Calculated properties

Au3 Cu1 In4 La2 (P4̄m2, no. 115) by PET-MAD-S 1.6 (machine-learned potential) -> heat of formation -0.59 eV/atom
C12H16ZnN2S8 (C2/m) by HSE06+D3(BJ) (remark: doubtful: it includes the strain energy of another functional's geometry) -> heat of formation -0.04 eV/atom
In1 Y2 Zn1 (Imm2, no. 44) by AM05 (remark: doubtful: it includes the strain energy of another functional's geometry) -> heat of formation -0.36 eV/atom
Y2PbC (P63/mmc) by SevenNet-l3i5 (machine-learned potential) -> heat of formation -0.56 eV/atom
Ge1 Pb3 Si10 (R3m, no. 160) by DFT (PBEsol) -> heat of formation 0.27 eV/atom
Pb5 Se5 Sn1 Te1 (P3m1, no. 156) by DFT (PBEsol) -> heat of formation -0.48 eV/atom
Au1 Co1 Ru2 (P4/mmm, no. 123) by DFT (PBEsol) -> heat of formation 0.33 eV/atom
Al2 Cu3 Rh1 Ti2 (P3m1, no. 156) by r2SCAN meta-GGA -> heat of formation -0.43 eV/atom
C₂H₁₆B₉N (P2₁, no. 4) by DFT-LDA (remark: doubtful: it includes the strain energy of another functional's geometry) -> heat of formation -0.13 eV/atom
Al5 Ni1 Ru4 (P3m1, no. 156) by mBEEF (remark: doubtful: it includes the strain energy of another functional's geometry) -> heat of formation -0.27 eV/atom
ordered Li₃As₀.₅P₀.₅ (P6̄m2, no. 187) by PET-OMat-S+D3(BJ) (machine-learned potential) -> heat of formation -0.77 eV/atom
Au2 Ga1 Ti1 (P4/mmm, no. 123) by WC (remark: doubtful: it includes the strain energy of another functional's geometry) -> heat of formation -0.33 eV/atom